HfZr2MoC4 [C2/m], (010) surface, 4.8 Å film | DFT-HSE06 | density of states within about 0.2 eV of the Fermi level: 0.273 states/eV per atom
ordered HfSTe₀.₇₅Se₀.₂₅, freestanding sheet | DFT-PBEsol (remark: doubtful: the reference from which the result counts may be unsound) | energy of mixing from HfSTe and HfSSe as such sheets: 1.534 meV/atom
BaTeSe₂ [C2/c, no. 15] | DFT-r2SCAN | transverse speed of sound in a polycrystal: 1.319 km/s | elastic Debye temperature: 134.7 K
SrLaAuSTe₂ (010) surface [Cmcm, no. 63], 21.6 Å film | HISS+SOC (remark: doubtful: it includes the strain energy of another functional's geometry) | surface energy: 0.55 J/m²
Pd-Au-In compound PdAu₃In₂ [C2/m, no. 12], Ag_Au defect (next to 8 Au, 3 In and 1 Pd), 1 in 18 | DFT-PBEsol | density of states within about 0.4 eV of the Fermi level: 0.312 states/eV per atom
Pt-Ag compound Pt₄Ag [R3̄m, no. 166], (101̄1) facet, 9.5 Å film | optPBE-vdW | work function: 5.52 eV
potassium aluminum sulfide KAlS₂ [C2/c, no. 15], (001) facet, 7.6 Å film | MS-PBEl | electron affinity: 1.97 eV
potassium cobalt chloride KCoCl₃ [P6₃/mmc, no. 194] | DFT-HSE06 (remark: doubtful: the run may have ended in a false, metastable or unconverged electronic or spin state) | computed band gap: 3.13 eV
barium silver gallium germanide Ba₂AgGa₄Ge₃ [C222, no. 21] | DFT-r2SCAN | lattice constant a: 6.628 Å | lattice constant b: 6.645 Å | lattice constant c: 10.43 Å
Ta-Cu compound TaCu, thin (101)-oriented layer, about 10 Å thick ({221} on the underlying cubic axes), with Ni for the outermost Cu | DFT-PBEsol | work function: 4.64 eV
Ir-Ga-Al compound Ir₃Ga₂Al [P4/mmm, no. 123], (110) facet, 8.5 Å film | r²SCAN+SOC (remark: doubtful) | density of states within about 0.2 eV of the Fermi level: 0.407 states/eV per atom
Ti4S6TeSe [Cm] | HSE06+D3(BJ) (remark: doubtful: it includes the strain energy of another functional's geometry) | energy of formation: -1.41 eV per atom
ordered PdSi₂.₅Ge₀.₅P₂ [P1, no. 1] | HISS | volume: 17.1 Å³ per atom
Ti₂NAs [R3m, no. 160] | DFT-r2SCAN | lattice constant a: 3.175 Å | lattice constant c: 17.63 Å | density: 5.979 g/cm³ | mean distance to the nearest neighbour: 2.243 Å | shortest distance between two atoms: 2.104 Å
gallium oxide Ga₂O₃ [P6₃/mmc, no. 194], Al_Ga defect (6-fold site), 1 in 16 | DFT-HSE06 | computed widest gap near the Fermi level: 3.973 eV | computed gap between filled and empty levels: 3.973 eV [lab value: undoped Ga2O3 (β, monoclinic): band gap = 4.8 eV (approximate)]
ordered Sc₀.₂₅Ga₀.₅Al₀.₂₅N [Pm, no. 6] | DFT-PBEsol | mean electronic relative permittivity: 5.867 | long-wavelength refractive index (mean over directions): 2.422